DFT results

With PBEsol, we obtain for RaCrS2 [P4/nmm] an aggregate shear-wave velocity V_S of 2.246 km/s and a Debye temperature from elastic constants of 258.0 K.
With r²SCAN, we obtain for Au₆Pd₇Sn₃ [P4/mmm] a cell parameter a of 4.028 Å and a c-axis lattice parameter of 16.61 Å.
Calculations on Te substituting for Se (site 1 of 2) in a sheet of ZrSe2I2 (1 in 12) with HSEsol yield a theoretical width of the largest electronic gap close to E_F of 2.096 eV and a theoretical electronic gap between occupied and empty levels of 2.096 eV.
With vdW-DF3-opt2, we obtain for CoPt₃Si₄Ti₄ [Pm] a density of states within about 0.4 eV of the Fermi energy of 0.589 states/eV per atom.